Computed values

Al₂BN₃, free-standing 2D crystal, ε_biax = +1% in plane
functional: PBEsol
computed Eg: 3.2 eV

PbCdTe2 (R-3m)
functional: PBE
frequency of the lowest Γ-point optical mode (negative values denote imaginary frequencies): 34.77 1/cm